With PET-MAD, by classical dynamics at 300 K, we obtain for ZrAl4C4 (space group P-3m1) (temperature: 1600) a linear thermal expansivity at 300 K by molecular dynamics using a universal machine-learned force field of 8.9 ×10⁻⁶ K⁻¹.
With r²SCAN, we obtain for a neutral Zn-site vacancy (VZn) in Cd1 Mg2 Se4 Zn1 (space group I-42m) a M_tot(with vacancy) − M_tot(pristine) of 0.00 μB.
With r²SCAN, we obtain for ScMoO4 (space group P-1) a magnetic moment per atom of 0.0 Bohr magnetons per atom.
With r²SCAN, we obtain for As1 Cu1 Pt1 Se2 (space group Cmc21) a rigidity modulus of 43 GPa and a Young's modulus E of 113 GPa.
Calculations on the (10-12) surface of SrCuBi (space group P63/mmc) with r2SCAN+rVV10 yield a surface energy per unit area of 0.8 J/m2.
Calculations on a (0 0 1)-oriented surface of Ga2 O6 Sr3 (space group I4/mmm) with r²SCAN yield a semi-local DFT ionization potential (IP) of 4.26 eV and a χ (semilocal DFT) of 2.48 eV.
With r2SCAN+rVV10, we obtain for C1 In6 Sc9 Te18 (space group Cm) (ISPIN = 1) a theoretical density of 5.59 g/cm³, a cohesive energy of 4.08 eV atom⁻¹ and a density of states at the Fermi energy of 0.275 per eV per atom.
Calculations on a neutral Ga-site vacancy (VGa) in Ga2 In1 N3 (space group Cmc21) with r²SCAN yield a M_tot(with vacancy) − M_tot(pristine) of 3 μB.
Calculations on a neutral S-site vacancy (VS) in Bi2 Ca1 S4 (space group R-3m) (under sulfur-rich conditions) with HSE06+D3 yield an E_f of 2.1 eV.
Calculations on Heusler Co2TiSn with r²SCAN yield a rigidity modulus of 92 GPa and a Young's modulus E of 234 GPa.
With r²SCAN, we obtain for Al2 O7 Si2 (space group C2/m) a bulk modulus of 195 GPa.
Calculations on Mo on As's site in realgar (As4S4) (space group P21/c) with the study of a defect (r2SCAN+rVV10, against HSE06's band edges) yield a defect formation energy E_f (EF at midgap, most favorable chemical potentials) of 3.75 eV.